The (001) surface of CaBi2 (Cmcm) (6.8 Å film) was studied in r2SCAN, where its nearest-neighbor distance averaged over all atoms equals 3.236 Å, its extent of the slab's atomic coordinates along the surface normal equals 4.759 Å and its shortest nearest-neighbor distance equals 3.039 Å.